DFT results

beta-gallium oxide [C2/m], substitutional As impurity at the O site (AsO), Wyckoff position 4i, 3-fold coordinated by Ga, average bond length 1.87 Å
functional: DD-RSH-CAM
remark: the host's gap may be too wide; this method missed its lab check
transition level above valence band (+1/-1): 4.82 eV
transition level below conduction band (+1/-1): 0.93 eV

HCOO/Pt(111), periodic surface cell of 1.29 square nanometres
functional: rev-vdW-DF2
work function (4.7 per nm²): 4.47 eV
mean Bader charge per adsorbate (4.7 per nm²): -0.43 e
work function (6.2 per nm²): 4.16 eV
mean Bader charge per adsorbate (6.2 per nm²): -0.43 e
work function (7.0 per nm²): 4.03 eV
mean Bader charge per adsorbate (7.0 per nm²): -0.43 e

hydrogen interstitial (H_i) in low-density amorphous InGaZnO4, density 5.24 g/cc, q = -1, hydroxyl site: O coordinated by Zn (1.97 Å), In (2.22 Å), In (2.46 Å), next O 1.9 Å away from H
functional: r2SCAN
remark: a learned potential made the glass; this method's wavenumbers just missed their lab check
harmonic O-H stretch wavenumber: 3558 cm-1
O-H bond length: 0.975 Å
Bader charge of H: 0.59 e

the aqueous cleavage of the Si-O bond of Si(OH)2(O⁻)-OSiH3 (a cluster model of SiO2 in an alkali) by acid hydrolysis with H3O⁺, 3 further explicit waters, etchant at 1 mol/L, associative path
functional: PBE0-D3(BJ)/SMD//B3LYP-D4
remark: this method missed its lab check; in ωB97M-V/SMD it lies below a neighboring minimum, so is no barrier from that side
Gibbs energy of the second transition state relative to the separated reactants (2 H transfers, 25 °C): -1.5 kJ/mol
Gibbs energy of the third transition state relative to the separated reactants (Si-O breaks and H transfer, 25 °C): 0.4 kJ/mol

amorphous indium-zinc oxide (1:5 In:Zn), Zn atom (bonded to 4 O; 2.75 Å from the defect) at interstitial H (charge -1; as H on metal; nearest metals Zn at 1.6 Å, Zn at 1.7 Å, Zn at 2.7 Å, Zn at 2.8 Å and In at 2.8 Å)
functional: r2SCAN
remark: such values missed their lab check; a learned potential made the glass; usually not the lowest form at this charge
quadrupole coupling C_Q of ⁶⁷Zn: 21.0 MHz
field-gradient asymmetry η: 0.76

gas-phase dissociation GaCpMe⁺ → GaCp + CH3⁺
functional: ωB97M-V//ωB97X-D3(BJ)
remark: not checked against measurements
dissociation energy at 0 K: 4.64 eV

Ru substituting for Al at the Σ3 (112)[1-10] symmetric tilt grain boundary in RhAl with the CsCl structure, areal solute density 1/0.87 nm⁻²
functional: RPBE
remark: not checked against measurements; a lower, rearranged form isn't counted
segregation energy from a substitutional site in bulk RhAl (negative if bound) (most stable site): -1.03 eV

polar o-HfO2 co-doped with cation-site Ta (12.5%) and anion-site N (6.25%), mechanically free, single Hf28Ta4O60N4 SQS, monodomain, long axis as 1, polarization as 3, sign of P taken from the fluorite reference
functional: r2SCAN
remark: not checked against measurements
piezoelectric constant e33: -1.12 C/m²
piezoelectric constant e31: -2.19 C/m²
piezoelectric constant e32: -1.57 C/m²
piezoelectric constant e15: -0.40 C/m²
piezoelectric constant e24: 0.69 C/m²